DFT results

Compound  Space group  Case  Theory  Remark  Result
L10 CoNi (110)  -  3.4-Å-thick slab  PBEsol  -  mean nearest-neighbor separation 2.327 Å; vertical distance between the film's topmost and bottommost nuclei 1.609 Å; shortest interatomic contact 2.301 Å
rhombohedral Sc2Te3  R-3m  sheet, N = 2 layers  PBE+D3(BJ)  -  mean nearest-neighbor separation 2.861 Å; vertical distance between the top and bottom atoms 16.87 Å; average interlayer spacing 9.961 Å
monoclinic Ga2Al3Sb5 (010)  Cm  4.4-Å-thick slab  HSE06@PBE  -  theoretical smallest valence-to-conduction band gap at the same k-point 1.930 eV
tetragonal CsMnSb  P4/nmm  neutral interstitial B (B_i), supercell size: 24 atoms, reference: pure elements  r2SCAN  doubtful: it includes the strain energy of another functional's geometry  formation energy E_f 2.28 eV
tetragonal ScGa2AlN4  P-42m  neutral Ga self-interstitial (Ga_i), 32-site supercell  LDA  -  theoretical maximum gap around the Fermi energy 0.834 eV; theoretical HOMO-LUMO gap 0.000 eV
Sn3GeO8  Immm  -  r2SCAN+D3(BJ)  -  theoretical maximum gap around the Fermi energy 1.643 eV; theoretical HOMO-LUMO gap 1.643 eV
cubic In3GaAs4  P-43m  neutral In vacancy defect (Vac_In), 32-site supercell  PW91  -  theoretical HOMO-LUMO gap 0.000 eV
rhombohedral InGaPAs (11-20)  R3m  8.1-Å-thick slab  PW91  -  E_vac − E_CBM 3.81 eV
ScInSb2Te6  -  neutral In-on-Sb antisite (site 1 of 2) in a sheet, 20-atom cell  HSEsol  -  theoretical maximum gap around the Fermi energy 0.767 eV; theoretical HOMO-LUMO gap 0.767 eV
monoclinic VSnS4  C2/m  -  PBE+D3(BJ)  -  E_f -0.64 eV per atom
orthorhombic Na3AgS2  Ibam  neutral S vacancy defect (Vac_S), supercell size: 24 atoms, reference: pure elements  PBEsol  -  formation energy E_f 3.32 eV
rutile WO2  P42/mnm  (001) surface, 5.4 Å film  PBE  -  surface energy per unit area 1.25 J m-2